First-principles data

| Crystal | Space group | System | Theory | Volume [Å³ per atom] |
|---|---|---|---|---|
| Cd2InBi | P4/mmm, No. 123 | - | HSE12s | 26.4 |
| CdZn3S2Se2 | Amm2 | - | PET-OMAD-S (machine-learned potential) | 22.1 |
| ordered Ti3ZnAl1.5In0.5 | I4mm, No. 107 | - | HSE12s | 16.3 |
| SrMg2P2O8 | R-3, No. 148 | - | r2SCAN+D4 | 11.1 |
| ordered Mg0.2Hg0.8Se0.4Te0.6 | I-4m2, No. 119 | - | HISS | 31.6 |
| AlB5N6 | P3m1, No. 156 | under 10 GPa pressure | GFN1-xTB (tight binding) | 6.6 |
| Cu2PtNiAl2 | P4mm | - | DFT-PBEsol | 12.7 |
| ordered PbS0.25Se0.5Te0.25 | P2/m, No. 10 | -1.6% (001) biaxial strain | DFT-PBEsol | 28.6 |